DFT results

orthorhombic Cs2LiInSb2 (space group Ibam), 121Sb Mössbauer spectroscopy
functional: r2SCAN+rVV10
isomer shift against InSb (Sb): 0.51 mm/s
quadrupole coupling (Sb): 9.38 mm/s
field gradient Vzz (Sb): -21.4 ×10²¹ V/m²
field gradient's asymmetry (Sb): 0.05

rhombohedral CsRb2Mn3Cl9 (space group R-3m)
functional: r2SCAN+U+rVV10
electrons per atom (filled shells, Cl 3p): 5.7
band centre from the valence band top (filled shells, Cl 3p): -2.28 eV

CsRb2Bi (space group Fm-3m)
functional: hybrid DFT (HSE06)
calculated band gap: 0.9 eV

monoclinic CsKGeSeS2 (space group C2/m)
functional: hybrid DFT (HSE06)
calculated band gap: 2.9 eV

Rb4CuHg3F12 (space group I4/mmm)
functional: hybrid DFT (HSE06)
calculated band gap: 2.8 eV

Ti3Pd5 (space group P4/mmm)
functional: DFT (r2SCAN)
resistivity times mean free path along worst axis: 32.2 ×10⁻¹⁶ Ω m²

orthorhombic Ca3SbAs (space group Pmmn)
functional: r2SCAN+rVV10
electron mass (along a): 0.31 m_e
electron mass (along c): 0.54 m_e
electron mass (along b): 0.99 m_e

orthorhombic Na2MgZnBi2 (space group Ibam)
functional: r2SCAN+rVV10
energy above hull: 9 meV/atom
cohesive energy: 2.20 eV/atom
density: 5.71 g/cm³
formation energy with spin-orbit coupling: -0.368 eV/atom